First-principles data

We ran PET-MAD-S 1.6 (machine-learned potential) on an In dopant on a Si site (site 1 of 3) in 6H-CSi (space group P6_3mc) (1 in 24) and found that its ΔE_sub is 4.2 eV.

When a Te dopant on a Br site in BrCl3Li4 (space group Cmmm) (1 in 4) is calculated with LDA, the ΔE_sub is 4.2 eV.